First-principles data

Mo0.25V0.75P4 (No. 15), randomly substituted solid solution; DFT (r2SCAN); mean sizes of spin moments in atomic spheres (Mo): 0.16 μB; mean sizes of spin moments in atomic spheres (V): 1.52 μB
BiTeI (No. 11), F_Te; hybrid DFT (HSE06); transition level above valence band (+1/-1): 1.20 eV; transition level below conduction band (+1/-1): 0.53 eV
InAgS2 (No. 33), Mg_In; r²SCAN with HSE06 band edges; unpaired electrons (charge +1): 0.00; unpaired electrons (charge 0): 1; unpaired electrons (charge -1): 0.00
RbC4N5 (No. 14), O_N, 4e (0.43, 0.22, 0.77), μ_i from equilibrium with the host's decomposition phases; r²SCAN with HSE06 band edges; formation energy with Fermi level at valence band top (charge +1): 0.05 eV; formation energy with Fermi level at valence band top (charge 0): 2.51 eV; formation energy with Fermi level at valence band top (charge -1): 6.36 eV
ZnRu3V2 (No. 123), (100)-oriented surface, half a plane of V2Zn termination above 3 Ru; DFT (r2SCAN); outer atoms move out from slab middle (V): -0.12 Å; outer atoms move out from slab middle (Zn): -0.12 Å
GaCdCuS3 (No. 8), V_Cd, at the allowed chemical potentials that minimize its formation energy; r²SCAN with HSE06 band edges (remark: further charges may be stable); formation energy with Fermi level in mid gap: 0.46 eV
In12ScY3 (No. 123), (001)-oriented surface, YIn termination above 2 In, YIn, 2 In and YIn; DFT (r2SCAN); work function: 3.31 eV
HfEr2S5 (No. 62), Mg_Er; hybrid DFT (HSE06) (remark: further charges may be stable; 4f levels left out); transition level above valence band (0/-1): 0.02 eV; transition level below conduction band (0/-1): 2.05 eV